First-principles data

PBEsol predicts that a (110)-oriented surface of orthorhombic Ba₂CdAsBi [Cmc2₁] (d_slab = 18.3 Å) has an electron affinity χ of 2.3 eV.

HSE12s+SOC gives a (010)-oriented surface of monoclinic Bi₂ZnO₄ [C2/m] (d_slab = 8.5 Å) an electron affinity χ of 3.0 eV.